Simulation summary

compound, symmetry, system, method, remark, "change in the relaxed work of separation per Ni atom (its segregation energy from the crystal to the new surface, negative if it embrittles) [eV]", relative change in the relaxed work of separation (from the pure crystal's) [%]
Ir (iridium), "Fm3̄m, no. 225", "(111) cleavage through a layer of substitutional Ni on Ir sites, 3.91 Ni atoms/nm² (1 per 4 primitive surface cells), charge-neutral supercell, cleaved between atomic layers 2.22 Å apart", RPBE on rescaled r2SCAN geometries, the same calculation in r2SCAN missed its lab check; may be of another magnetic state, -0.03, -0.4